With Hartree-Fock, we obtain for orthorhombic AgAl$_2$LiSe$_8$Sn$_2$ in Imm2, no. 44 (remark: doubtful: it includes the strain energy of another functional's geometry) an alloy formation enthalpy from the Imma parent compounds AgAlSnSe$_4$ and LiAlSnSe$_4$ of 3.683 meV per atom.